Calculated properties

Ag3Ba2Bi4Y in P-4m2, #115 by r2SCAN+rVV10 → density of states at the Fermi energy 0.40 per eV per atom
AuS in C2/m by r2SCAN+rVV10 → bulk-to-shear modulus ratio 2.64, longitudinal acoustic velocity 2.41 km/s, sound velocity v_T (shear mode) 1.21 km/s, v_m 1.36 km/s, Debye temperature T_D 145 K, κ_min 0.35 W/m·K
C14 Laves phase Ru2Zr by DFT (r2SCAN) → avg. Bader charge (Zr) 1.59 e, avg. Bader charge (Ru) -0.79 e
HfNd2Rb2S6 in C2/m, #12 by r2SCAN+rVV10 → valence-band separation E_v1 − E_v2 0.00 eV